Simulation summary

compound & space group & case & functional & remark & result & observed \\
\hline
ordered In₁.₅Ga₀.₅O₃ & R3, #146 & - & PBEsol & - & highest phonon frequency at q = 0 for the cell used in the calculation 607.9 1/cm; formation energy referenced to the R3̄c phases of Ga₂O₃ and In₂O₃ 19.14 meV per atom & - \\
NbWS4 & - & Ta substituting for Nb in a sheet, 1 in 6 & PBEsol & - & electronic DOS in a window of about ±0.4 eV centered on the Fermi energy 0.429 states/eV per atom & - \\
ordered InP₀.₅As₀.₅(112̄0) surface & R3m, #160 & 4.2-Å-thick slab & r2SCAN & - & ionization potential 5.5 eV & - \\
scheelite-type silver perrhenate(001) surface & - & 11.3-Å-thick slab & PBEsol & - & surface energy per unit area 0.2 J m⁻² & - \\
Ge3HfSi2N8 & C2 & - & PET-MAD-S 1.6+D3(BJ) (machine-learned potential) & - & Debye characteristic temperature from elastic data 583.1 K & - \\
ordered Mg₀.₅Zn₀.₅O & P6̄m2, #187 & - & rigid-ion Morse (force field) & - & V/N 11 Å^3/atom & - \\
InGaSc₂O₆ & R3, #146 & - & MACE-MPA-0 (machine-learned potential) & - & V/N 12 Å^3/atom & - \\
W₂TiVO₈ & Immm, #71 & neutral vanadium-on-tungsten antisite defect, relative to the pure elements, supercell of 36 atoms & PBE & not the ground state & E_form -1.2 eV & - \\
WCu₅(101̄0) surface & P6₃22, #182 & 11.6-Å-thick slab & PBEsol & - & surface energy per unit area 2.4 J m⁻² & - \\
zirconia(100) surface & Pca2₁, #29 & 10.5-Å-thick slab & TPSS & doubtful: it includes the strain energy of another functional's geometry & surface energy per unit area 1.3 J m⁻² & ZrO2 (amorphous): mean surface energy 0.7 J/m² (surface enthalpy, derived from experimental data) \\
Mo2Se3Te & P3m1 & Sb substituting for Mo (next to 3 Se and 3 Te), 1 in 8 & LDA & doubtful: it includes the strain energy of another functional's geometry & ΔE_sub 4.0 eV & - \\
PbSiGe₂(010) surface & Cm, #8 & 10.5-Å-thick slab & PBE & - & surface energy per unit area 0.6 J m⁻² & - \\
rock-salt lutetium bismuthide(001) surface & - & 12.3-Å-thick slab & PBEsol & - & surface energy per unit area 0.6 J m⁻² & - \\
ordered Si₀.₅Ge₀.₂₅Sn₀.₂₅ & P3m1, #156 & - & PBEsol & - & lattice parameter a 4.061 Å; unit-cell parameter c 6.723 Å; mass density 4.281 g cm⁻³; mean nearest-neighbour (NN) spacing 2.429 Å; shortest distance between non-H atoms 2.359 Å & - \\
GeBi₂Te₄ & - & neutral Bi_Te (next to 3 Ge) in a sheet, biaxial strain ε_∥ = +1%, cell size 28 atoms & PBEsol & - & distance between the outermost atomic planes 11.14 Å; average outward displacement of the defect's nearest neighbors -0.033 Å; maximum host-atom displacement 0.052 Å & - \\
ZrWN2 & P-6m2 & Sn substituting for Zr, 25% Sn & PBEsol & - & electronic DOS in a window of about ±0.4 eV centered on the Fermi energy 0.401 states/eV per atom & - \\
rock-salt titanium carbide(001) surface & - & 10.7-Å-thick slab & r²SCAN+rVV10 & - & theoretical bandgap energy 0.0 eV & - \\
silica & - & slab cut parallel to the (001) plane, thickness ~9 Å, Se replacing the outermost O atoms & SCAN & - & theoretical minimum direct energy gap 2.837 eV & - \\
Cd₆S₅Se & P3m1, #156 & Ag_Cd (site 3 of 6), doped with 16.7% silver & PBE0 & doubtful & total spin moment m_s of the cell 0.254 μB; maximum local spin moment 0.102 μB & - \\
Al₂NP(112̄0) surface & P3m1, #156 & 3.5-Å-thick slab & LDA & - & E_vac − E_CBM 3.1 eV & - \\
Sn7PbS2Se2Te4 & P1 & - & PBEsol & - & average distance from Sn to its 6 nearest neighbors 3.039 Å & - \\
indium phosphide & - & slab cut parallel to the (110) plane, thickness ~8 Å, As replacing the outermost P atoms & PBE & - & E_vac − E_CBM 3.9 eV & - \\
ordered CdS₀.₂₅Te₀.₇₅ & Pmm2, #25 & - & Stillinger-Weber (force field) & - & incompressibility 46 GPa & - \\
Al3AsN2 & Cmc21 & - & PBE & - & hole effective mass (harmonic mean over directions) 0.886 m0 & - \\